| compound | space group | functional | formation energy [eV/atom] |
|---|---|---|---|
| PbHgSe2 | P4/mmm | MACE-MPA-0 (machine-learned potential) | -0.12 |